Calculations on trigonal Al3Cu2Ag3 (P3m1) with PBEsol yield a B0 of 114 GPa. Calculations on monoclinic ordered OsOBr0.5Cl1.5 (C2) with r²SCAN+D3(BJ) yield an E_f of -0.79 eV/atom. With HSE06, we obtain for the (010) surface of InGa3N3As (Cm) (5.2 Å film) (remark: doubtful: it includes the strain energy of another functional's geometry) a surface energy γ of 0.68 J m-2. Calculations on orthorhombic TaLaO4 with DD-r²SCANH yield a calculated widest gap in the density of states around EF of 5.835 eV and a calculated E_LUMO − E_HOMO of 5.835 eV.